{"compound": "Ba2OsO3N", "space_group": "#63", "method": "r2SCAN, Reuss's bound at 300 K", "Reuss bulk modulus at 300 K by r2SCAN [GPa]": 117.6}
{"compound": "HfZr3Re6Zn2", "space_group": "#156", "method": "r2SCAN, Reuss's bound at 300 K", "Reuss bulk modulus at 300 K by r2SCAN [GPa]": 218.6}
{"compound": "AgInS2", "space_group": "#166", "measured": "AgInS2 (chalcopyrite, I-42d): bulk modulus 54.1 GPa", "method": "r2SCAN, Reuss's bound at 300 K", "Reuss bulk modulus at 300 K by r2SCAN [GPa]": 69.1}
{"compound": "Mg5Ni3O8", "space_group": "I4/mmm", "method": "r2SCAN, Reuss's bound at 300 K", "Reuss bulk modulus at 300 K by r2SCAN [GPa]": 175.3}
{"compound": "CeYPaO6", "space_group": "#44", "method": "r2SCAN, Reuss's bound at 300 K", "Reuss bulk modulus at 300 K by r2SCAN [GPa]": 193.1}
{"compound": "MgAu3Al5", "space_group": "#44", "method": "r2SCAN, Reuss's bound at 300 K", "Reuss bulk modulus at 300 K by r2SCAN [GPa]": 100.2}
{"compound": "ZnSc2S4 thiospinel", "method": "r2SCAN, Reuss's bound at 300 K", "Reuss bulk modulus at 300 K by r2SCAN [GPa]": 79.5}
{"compound": "alpha-Al2O3", "measured": "bulk modulus 252 GPa (corundum)", "method": "r2SCAN, Reuss's bound at 300 K", "Reuss bulk modulus at 300 K by r2SCAN [GPa]": 246.8}
{"compound": "TeO2F2", "space_group": "#14", "method": "r2SCAN+rVV10, Reuss's bound at 300 K", "Reuss bulk modulus at 300 K by r2SCAN [GPa]": 26.8}
{"compound": "NaMgScWO6", "space_group": "#4", "method": "r2SCAN, Reuss's bound at 300 K", "Reuss bulk modulus at 300 K by r2SCAN [GPa]": 136.9}
{"compound": "La3Th3PaO13", "space_group": "#146", "method": "r2SCAN, Reuss's bound at 300 K", "Reuss bulk modulus at 300 K by r2SCAN [GPa]": 157.8}
{"compound": "MoC", "space_group": "#109", "method": "r2SCAN, Reuss's bound at 300 K", "Reuss bulk modulus at 300 K by r2SCAN [GPa]": 355.7}
{"compound": "Li3Nb3Mo4B20", "space_group": "#44", "method": "r2SCAN, Reuss's bound at 300 K", "Reuss bulk modulus at 300 K by r2SCAN [GPa]": 251.8}
{"compound": "Zr6Ta2NbC2N7", "space_group": "P63mc", "method": "r2SCAN, Reuss's bound at 300 K", "Reuss bulk modulus at 300 K by r2SCAN [GPa]": 273.0}
{"compound": "Th2ZrNbSb2", "space_group": "#71", "method": "r2SCAN, Reuss's bound at 300 K", "Reuss bulk modulus at 300 K by r2SCAN [GPa]": 102.8}
{"compound": "Li6Tc3N6HF2", "space_group": "#193", "method": "r2SCAN, Reuss's bound at 300 K", "Reuss bulk modulus at 300 K by r2SCAN [GPa]": 127.3}
{"compound": "rock-salt ThC", "measured": "bulk modulus 109 GPa", "method": "r2SCAN, Reuss's bound at 300 K", "Reuss bulk modulus at 300 K by r2SCAN [GPa]": 135.7}